Computed values

## BiIn₂AgS₂ (I4̄m2, no. 119)
PET-MAD-S 1.6 (machine-learned potential) results
shear modulus (Hill average): 12.49 GPa
Young's modulus (Hill average): 34.41 GPa
elastic constant C11: 74.09 GPa
elastic constant C12: 33.01 GPa
elastic constant C13: 40.03 GPa
elastic constant C33: 52.24 GPa

## CrTiZr₂Hf₂N₆ (C2, no. 5)
rev-vdW-DF2 results
remark: not the ground state
density of states within about 0.4 eV of the Fermi level: 0.433 states/eV per atom
spin polarisation near the Fermi level: 11.08 %
largest spin moment on one atom: 2.264 μB